DFT results

Tetrakis(tert-butoxo)hafnium adsorbed on Ru(0001), with a quarter layer of O in hcp hollows (2×2) (1.76 nm² cell, gas at 10 Pa) was studied in transition-state theory on rev-vdW-DF2//r2SCAN+rVV10 (remark: not checked against measurements; includes a rearrangement of the surface), where its log10(θ) at adsorption-desorption equilibrium for the intact molecule, 250 °C, reactions ignored equals -5.8.

The reaction HfCp2Me2 → HfC11H13* + CH3* (HfCp2Me2 = bis(cyclopentadienyl)dimethylhafnium) at a full inhibitor layer of pyridine (bound by pyridine → C5H4N* + ½ H2; 4.7 per nm²) on clean copper (111) surface (supercell area of 1.48 nm²) was studied in rev-vdW-DF2//r2SCAN+rVV10 (remark: not checked against measurements; a structure isn't fully relaxed; a surface atom is drawn up, over an unknown barrier; from a constrained structure, not a true saddle; the inhibitors move aside, over an unknown barrier), where its transition-state energy relative to the separated reactants equals 4.42 eV, its activation barrier from the adsorbed state equals 4.96 eV and its E$_{TS}$(inhibited) − E$_{TS}$(uninhibited), each at its best site equals 4.36 eV.

The reaction MoO2Cl2 → MoO2Cl* + Cl* at a full inhibitor layer of phenylphosphonic acid (bound by PhPO3H2 → PC6H6O3* + ½ H2; 2.0 per nm²) on clean molybdenum (110) surface (10 Pa gas pressure, 1.54 nm² cell) was studied in transition-state theory on rev-vdW-DF2//r2SCAN+rVV10 (remark: not checked against measurements; an unconfirmed saddle; other bonds change too; with estimated vibrations), where its Arrhenius activation energy at 400 °C, relative to the adsorbed state equals 0.89 eV, its log10[k(400 °C)/s⁻¹] for the adsorbed precursor state reacting equals 6.5, its base-10 logarithm of the reverse rate coefficient in s⁻¹ at 400 °C equals 10.1 and its log10 of forward reaction events per site per second at 400 °C, disregarding the reverse reaction equals 4.2.

The reaction N-H* + HfCp(NMe2)3 → N-Hf(NMe2)3* + CpH (HfCp(NMe2)3 = (cyclopentadienyl)tris(dimethylamido)hafnium) on TiN(111), with a full layer of NH in the places of the next N (0.93 nm² cell, gas at 10 Pa) was studied in transition-state theory on r2SCAN+rVV10 (remark: this method missed its lab check on sticking probabilities; crowded by its periodic images; with estimated vibrations), where its log10 of the attempt frequency for reaction from the adsorbed state in s⁻¹ at 250 °C equals 9.9 and its log10[k(250 °C)/s⁻¹] for the adsorbed precursor state reacting equals -11.7.

Within rev-vdW-DF2//r2SCAN+rVV10, the reaction Hf(NMe2)4 → Hf(NMe2)3* + NMe2* (Hf(NMe2)4 = tetrakis(dimethylamido)hafnium) on amorphous HfO2 with 6.7 F per nm² (1.19 nm² cell) (remark: not checked against measurements; one patch of a glass that a learned potential made; the slab has a lower form) is found to have a ΔE, separated reactants → adsorbed products of -2.43 eV.

Within optB88-vdW//r2SCAN+rVV10, bis(ethylbenzene)molybdenum adsorbed on a full inhibitor layer of butanethiol (bound by BuSH → C4H9S* + ½ H2; 6.1 per nm²), less one molecule per cell, on bare W(110) (1.48 nm² cell) (remark: not checked against measurements; a structure isn't fully relaxed; the reference layer relaxed to a lower form) is found to have an energy of molecular adsorption, with negative values meaning bound of -0.81 eV.

Within rev-vdW-DF2//r2SCAN+rVV10, the reaction Ru(EtCp)2 → RuC14H17* + H* (Ru(EtCp)2 = bis(ethylcyclopentadienyl)ruthenium) at a full inhibitor layer of aniline (bound by aniline → C6H6N* + H*; 1.4 per nm²), less one molecule per cell, on dried a-SiO$_{2}$ substrate with strained Si exposed at the surface and free OH at 1.4 groups/nm² (supercell area of 1.45 nm²) (remark: not checked against measurements; an unconfirmed saddle; one patch of a glass that a learned potential made; the slab has a lower form) is found to have a transition-state energy relative to the separated reactants of -0.38 eV.